Simulation summary

PbS in Pnma
functional: hybrid DFT (HSE06)
computed band gap: 1.35 eV
observed: PbS (galena, Fm-3m): band gap 0.4 eV

Ir2TaLu in I4/mmm, no spin
functional: DFT (r2SCAN)
density: 17.96 g/cm³
cohesive energy: 7.25 eV/atom
states at Fermi level: 0.795 per eV per atom

CdBiAgSe3 in Cmcm
functional: DFT (r2SCAN)
magnetic moment: 0.00 μB/atom

Cr2TiO4F2 in P42/mnm
functional: DFT (PBE)
density: 4.40 g/cm³
energy above competing phases: 55 meV/atom
cohesive energy: 5.63 eV/atom